Calculated properties

When Pt_Ni in nickel disilicide [No. 225] is calculated with DFT-PBEsol (remark: not checked against measurements; the real crystal may never be dilute in its defects), the defect formation energy relative to the lowest-energy Pt site at the Ni-rich limit where a native defect becomes spontaneous is 0.39 eV, the defect formation energy relative to the lowest-energy Pt site at the Si-rich limit where a native defect becomes spontaneous is 0.00 eV and the ΔEf relative to the most stable Pt site (midpoint chemical potentials) is 0.00 eV.